Simulation summary

BaSrHfZrO6 (P4/nmm) was studied in DFT-HSE06 (remark: doubtful: it includes the strain energy of another functional's geometry), where its energy relative to the F-43m order equals 0.244 meV/atom.
Sn2Ge3Pb3 (Pm) was studied in DFT (LDA), where its energy of formation equals 0.20 eV per atom.
Within DFT-PBEsol, alpha-quartz SiO$_{2}$ (P3$_{2}$21) (under uniaxial strain of +2.25% in the [0001] direction, other dimensions fixed) is found to have an energy relative to the unstrained cell of 1.427 meV/atom and a uniaxial stress, positive in tension of 1.912 GPa.
Within DFT-PBEsol, AlInO$_{3}$ (P6$_{3}$/mmc) (at 1.5 GPa) is found to have a static permittivity of 10.2.